At the r²SCAN+rVV10 level, As1 La4 O2 [#62] shows a heat of formation of -2.20 eV atom⁻¹.